Simulation summary

Si (Fd-3m) with Ti on 3.12% of the Si sites (1.5×10²¹ cm⁻³) (periodic array of neutral dopants, at the undoped r2SCAN lattice, no spin-orbit coupling) was studied in r2SCAN (remark: not checked against measurements), where its mean energy of the Ti d level in the valence band (above the valence band edge) equals -0.49 eV, its bottom of the Ti d level in the valence band (above the valence band edge) equals -1.28 eV, its top of the Ti d level in the valence band (above the valence band edge) equals -0.080 eV, its filling of the Ti d level in the valence band equals 100 % and its share on Ti of the Ti d level in the valence band equals 34 %.